hexagonal tungsten monocarbide, Cd_W, substitution level 1/18; DFT-r2SCAN; ΔE_sub 6.1 eV
MoNi5 (Cmmm), Pt substituting for Ni (site 3 of 3), 1 in 30; DFT-HSE06; ΔE_sub -0.8 eV
YNi2GeP (I4mm, no. 107), As_Ge, substitution level 1/5; MACE-MPA-0 (machine-learned potential); ΔE_sub -0.2 eV
chi-WCo3, Sn_Co, substitution level 1/18; DFT-r2SCAN; ΔE_sub 1.7 eV
ordered Zr0.75Ti0.25O2 (Fmm2, no. 42), Y_Zr (4-fold site), substitution level 1/6; LAK (remark: doubtful: it includes the strain energy of another functional's geometry); ΔE_sub 2.4 eV
ordered Mg0.5Cd0.25Zn0.25S (I-42m, no. 121), Sb_Cd, substitution level 1/5; DFT-PBEsol; ΔE_sub 2.8 eV
K2BaThS4 (P2/m, no. 10), La_Th, substitution level 1/4; DFT-HSE06 (remark: doubtful: it includes the strain energy of another functional's geometry); ΔE_sub 2.2 eV
ordered Sn0.125Si0.875C (C2, no. 5), Ge_C (site 1 of 4), substitution level 1/24; r2SCAN+D3(BJ)-ATM (remark: doubtful: the cell isn't fully relaxed); ΔE_sub 3.7 eV
Ge3P4 (P-43m, no. 215), In_Ge, substitution level 1/24; N12 (remark: doubtful: it includes the strain energy of another functional's geometry); ΔE_sub 0.7 eV
CaCuAs (P31m), Co substituting for Cu, 1 in 9; mBEEF (remark: doubtful: it includes the strain energy of another functional's geometry); ΔE_sub 0.1 eV
brownmillerite C2A, Ga_Al (6-fold site), substitution level 1/8; MS-B86bl (remark: doubtful: it includes the strain energy of another functional's geometry); ΔE_sub 3.1 eV
Fe11Si5 (Pm-3m, no. 221), Ag_Si (site 1 of 3), substitution level 1/10; mBEEF (remark: doubtful: it includes the strain energy of another functional's geometry); ΔE_sub 3.3 eV
Mo3RuCo2Si3 (P3m1, no. 156), Ga_Si (next to 3 Co, 3 Mo, 1 Ru and 3 Si), substitution level 1/12; r2SCAN+rVV10; ΔE_sub 0.5 eV
ordered In0.5Ga1.5NAs (Cmm2, no. 35), O_N, substitution level 1/8; DFT-PBEsol; ΔE_sub -2.6 eV
ZrPtSi2 (Cmcm, no. 63), Ga_Si (3-fold site), substitution level 1/36; DFT-r2SCAN (remark: doubtful); ΔE_sub 0.4 eV
NaGaSi (P-3m1, no. 164), Mg_Na, substitution level 1/18; PET-MAD-S 1.6 (machine-learned potential); ΔE_sub 0.8 eV